First-principles data

| Formula | Symmetry | Case | Theory | Surface energy γ [J/m²] |
|---|---|---|---|---|
| orthorhombic Y₂ZnS₄(121) | #62 | S-terminated, with 2 S beneath | r2SCAN meta-GGA | 0.71 |
| hexagonal Ba₃(BO₃)As(112̄4) | #194 | BaO-terminated, with BaBOAs beneath | r2SCAN meta-GGA | 0.68 |
| triclinic Cu(OTf)2(100) | #2 | CS-terminated, with OF beneath | r2SCAN+rVV10 | 0.12 |
| Er2O2Se | P-3m1 | (0001) surface, ending in O over Er | r2SCAN meta-GGA | 1.20 |
| orthorhombic Sc₂ZrN₃(001) | #71 | terminated by a half-occupied layer of ZrN, with ScN beneath | r2SCAN meta-GGA | 2.21 |
| hexagonal DyIrIn(101̄0) | #189 | Dy-terminated, with Ir beneath | r2SCAN meta-GGA | 1.39 |
| FeB-type hafnium monosilicide(100) | - | Hf-terminated, with Si beneath | r2SCAN meta-GGA | 2.61 |
| monoclinic C₆H₈CdN₁₀O₄(111̄) | #15 | terminated by H (out of NH), with H (out of CH), N (out of ON), Cd, O (out of ON), C (out of CH), CO, N (out of NH) and NH₂ beneath | r2SCAN+rVV10 | 0.34 |
| cubic Ba₁₂Ga₃O₄(100) | #204 | terminated by a half-occupied layer of O, with 2 Ba beneath | r2SCAN+rVV10 | 0.65 |
| hexagonal BaNi₉P₅(101̄0) | #194 | terminated by a half-occupied layer of Ba, with 2 Ni beneath | r2SCAN meta-GGA | 1.64 |
| tetragonal Pd₅HgSe(101) | #123 | terminated by a half-occupied layer of Pd, with Pd and Pd beneath | r2SCAN meta-GGA | 1.13 |
| α-divanadium carbide(010) | - | V₂C-terminated, with V₂C beneath | r2SCAN meta-GGA | 3.52 |
| monoclinic Y₂B₅(010) | #14 | terminated by 2 Y, with B beneath | r2SCAN meta-GGA | 2.27 |
| CdZnTe2 | Cm | (010) surface, ending in CdZnTe2 over CdZnTe2 | r2SCAN+rVV10 | 0.39 |
| rhombohedral magnesium hafnate(011̄2) | #148 | terminated by 2 O, with MgHf beneath | r2SCAN meta-GGA | 1.50 |
| monoclinic Ti₂FeSi₂(201̄) | #12 | Ti-terminated, with Si, Ti and Si beneath | r2SCAN meta-GGA | 1.68 |
| PbFCl-type NdSF(100) | - | NdSF-terminated, with NdSF beneath | r2SCAN meta-GGA | 0.96 |
| triclinic C₂₀H₃₂CdN₄O₆S₂(011̄) | #2 | terminated by H (out of C₂O₂NH₂), with H, 2 H (out of NH₂), C₂H (out of C₃H₃), CH₂ (out of C₃H₃), N (out of NH₂), 3 H, H, H, C₂O₂NH (out of C₂O₂NH₂) and C₂OH₂ beneath | r2SCAN+rVV10 | 0.13 |
| tetragonal BaTi₂As₂O(100) | #123 | terminated by a half-occupied layer of TiAs₂, with BaTiO beneath | r2SCAN meta-GGA | 1.08 |
| rhombohedral CaFe₂Sb₂(PO₄)₆(0001) | #148 | Fe-terminated, with 3 O beneath | r2SCAN+U | 0.85 |
| monoclinic yttrium oxyfluoride(111̄) | #14 | F-terminated, with O beneath | r2SCAN meta-GGA | 0.86 |
| orthorhombic ZrFeSi(001) | #62 | Zr-terminated, with Si beneath | r2SCAN meta-GGA | 2.47 |
| hexagonal YPt₂B(101̄1) | #180 | terminated by a half-occupied layer of Y, with YPt beneath | r2SCAN meta-GGA | 1.84 |
| tetragonal NdZnAsO(102) | #129 | ZnO-terminated, with As beneath | r2SCAN meta-GGA | 0.73 |